Formula, Symmetry, Case, Functional, Remark, Result, experiment
AlAs, -, "(110) slab, approximately 12 Å thick, with Sb on the outermost As sites", HSE06@PBE, -, valence band maximum below the vacuum level 5.11 eV, -
NbWMo2S8, "P-6m2, hexagonal", -, optB88-vdW, -, formation enthalpy -1.15 eV/atom, -
Bi2Te3, "R-3m, rhombohedral", "ultrathin sheet, 1-layer slab", HSEsol, -, electron affinity 4.28 eV, Bi2Te3 (R-3m): electron affinity = 5.2 eV
semi-Heusler MnCuSb, -, "tin dopant on an antimony site, substituted fraction x = 1/8", DFT-PBEsol, not the ground state, density of electronic states g(E) within roughly 0.4 eV on either side of the Fermi level 0.493 states/eV per atom; spin polarisation in the vicinity of the Fermi level -33.05 %; total spin magnetic moment of the cell 33.67 μ_B; largest local magnetic moment (spin contribution) 3.804 μ_B, -